First-principles data

Na2AgMnCl6 (space group P1) was studied in r2SCAN+U, where its total magnetic moment per atom equals 0.40 μ_B/atom. Na2PtH4 (space group I4/mmm) was studied in HSE06, where its calculated band gap Eg equals 3.22 eV. Within r2SCAN+rVV10 shifted to the HSE06 gap, Fr2K2OI2 (space group I4/mmm) is found to have an ordinary-ray index of refraction at a wavelength of 589 nm of 1.79 and a refractive index nc at 589 nm of 1.96. Hf3Pd2Al7 (space group R-3m) was studied in r2SCAN, where its distance between the nearest palladium and aluminum atoms equals 2.56 Å, its first-neighbor distance r(Al–Al) equals 2.58 Å, its distance between the nearest hafnium and aluminum atoms equals 3.03 Å and its distance between the nearest hafnium and palladium atoms equals 3.03 Å. Within r2SCAN+rVV10, LaTeCl (space group Pnma) is found to have an average partial charge on lanthanum by Bader partitioning of 1.88 e, an average partial charge on tellurium by Bader partitioning of -1.10 e and an average partial charge on chlorine by Bader partitioning of -0.78 e. Within r2SCAN, Hf3Ta2Ge3 (space group P63/mcm) is found to have a Re εr at 633 nm wavelength of 7.5 and a dielectric loss factor ε″ at 633 nm wavelength of 25. Within r2SCAN, ScNi4Ga8 (space group I4/mmm) is found to have an average partial charge on scandium by Bader partitioning of 1.53 e, an average partial charge on nickel by Bader partitioning of -0.44 e and an average partial charge on gallium by Bader partitioning of 0.03 e. TiSe2O5 (space group C2/c) was studied in r2SCAN+U+rVV10, where its E_f equals -1.66 eV atom⁻¹. Ca2PbHgCl8 (space group P2/m) was studied in r2SCAN+rVV10, where its electron density-of-states effective mass equals 2.2 m0, its conduction-band effective DOS at 300 K equals 8.4e+19 per cm³, its splitting between the lowest and second-lowest conduction bands equals 1.47 eV, its mh* equals 1.6 m0, its valence-band density-of-states effective mass equals 2.0 m0 and its effective valence band density of states (300 K) equals 7.3e+19 per cm³. Within r2SCAN+rVV10, K3CePu3Se8 (space group R-3m) is found to have a distance between the nearest plutonium and selenium atoms of 2.90 Å, a distance between the nearest cerium and selenium atoms of 2.92 Å and a distance between the nearest potassium and selenium atoms of 3.30 Å. Within r2SCAN, Cu3InSe4 (space group I-42m) is found to have an electric field gradient Vzz at In of 0.41 ×10²¹ V/m², an In quadrupolar asymmetry parameter ηQ of 0.00, an In quadrupolar coupling constant CQ (absolute value) of 7.65 MHz, a highest pure quadrupole resonance frequency of indium of 1.28 MHz, an electric field gradient Vzz at Se of 9.55 ×10²¹ V/m² and a Se quadrupolar asymmetry parameter ηQ of 0.27. Within r2SCAN, HfTiNi4Al2 (space group P4/mmm) is found to have a (ρλ)_max (worst transport axis) of 10.4 ×10⁻¹⁶ Ω m². Within HSE06, alpha-P4S4 (space group C2/c) is found to have a calculated band gap Eg of 2.89 eV. Within r2SCAN+rVV10, RbSrAs (space group P4/nmm) is found to have a CBM effective mass of 0.26 m0. Within r2SCAN, La3Mg7Ag4 (space group C2/m) is found to have an imaginary part of the interband dielectric function at 0.5 eV of 96, an imaginary part of the interband dielectric function at 0.75 eV of 60, an imaginary part of the interband dielectric function at 1 eV of 45, an imaginary part of the interband dielectric function at 1.25 eV of 31, an imaginary part of the interband dielectric function at 1.5 eV of 23 and an imaginary part of the interband dielectric function at 2 eV of 13. Within r2SCAN+rVV10, C3H10NBr (space group P21/m) is found to have a ΔE(VB1–VB2) of 0.00 eV. Within r2SCAN+U+rVV10, NaVCl4 (space group C2/c) is found to have a spin splitting between the valence band edges of 0.81 eV and a CBM offset between the two spin channels of 1.20 eV. Rh3ZnAl2 (space group P4/mmm) was studied in r2SCAN, where its elastic stiffness C11 equals 349 GPa, its elastic stiffness C12 equals 141 GPa, its elastic stiffness C13 equals 142 GPa, its elastic stiffness C33 equals 334 GPa, its elastic stiffness C44 equals 120 GPa and its elastic stiffness C66 equals 119 GPa. C5H7Cl2N5 (space group Pnma) was studied in HSE06, where its calculated band gap Eg equals 3.81 eV. Within r2SCAN+U+rVV10, TlCrBr2F (space group P4/mmm) is found to have a density of states at the Fermi energy of 0.085 per eV per atom. Within r2SCAN, Cu12GeSi3 (space group P4/mmm) is found to have a (ρλ)_max (worst transport axis) of 8.90 ×10⁻¹⁶ Ω m². Within r2SCAN, SrCa2V2O8 (space group R-3m) is found to have an electron density-of-states effective mass of 5.3 m0, a conduction-band effective DOS at 300 K of 3.1e+20 per cm³, a splitting between the lowest and second-lowest conduction bands of 0.24 eV, a mh* of 2.7 m0, a valence-band density-of-states effective mass of 4.6 m0 and an effective valence band density of states (300 K) of 2.5e+20 per cm³. Within r2SCAN, Sc6Co5Ga (space group Immm) is found to have a gallium 4p occupation number per atom of 2.9 and an occupied Ga 4p band center relative to the Fermi level of -2.21 eV. Within r2SCAN, Ca3Pt2Si4 (space group C2/m) is found to have a N(EF) including spin-orbit coupling of 0.38 per eV per atom and a cohesive energy with SOC of 4.74 eV atom⁻¹. Within r2SCAN, Y2FeAl3 (space group P63/mmc) is found to have an average QTAIM atomic volume of Y of 16.7 Å³, an average QTAIM atomic volume of Fe of 21.8 Å³ and an average QTAIM atomic volume of Al of 20.5 Å³. Within r2SCAN, Tl2Ta2O7 (space group Fd-3m) is found to have a thallium 6s occupation number per atom of 1.3, an occupied Tl 6s band center relative to the Fermi level of -4.94 eV, a thallium 6p occupation number per atom of 0.6, an occupied Tl 6p band center relative to the Fermi level of -4.89 eV, a tantalum 5d occupation number per atom of 2.3 and an occupied Ta 5d band center relative to the Fermi level of -5.83 eV. KV2(PO4)3 (space group Cc) was studied in r2SCAN+U, where its mean atomic volume equals 12.8 A^3/atom. Ba3ScAs3 (space group P21/c) was studied in r2SCAN + spin-orbit coupling, where its band gap Eg including spin-orbit coupling (r2SCAN) equals 1.55 eV. Within r2SCAN, Ra2Sn (space group Fm-3m) is found to have a calculated direct band gap with SOC of 0.28 eV. Within HSE06, CdF2·2H2O (space group C2/m) is found to have a calculated min. direct gap of 6.06 eV and a calculated energy gap including spin-orbit interaction of 5.90 eV. Ca2Pd2Ge (space group Fdd2) was studied in r2SCAN, where its distance between the nearest palladium and germanium atoms equals 2.50 Å and its distance between the nearest calcium and palladium atoms equals 3.02 Å. Within r2SCAN, Cu3Ag2Au4 (space group C2/m) is found to have a Re εr at 633 nm wavelength of -11 and a dielectric loss factor ε″ at 633 nm wavelength of 5.3.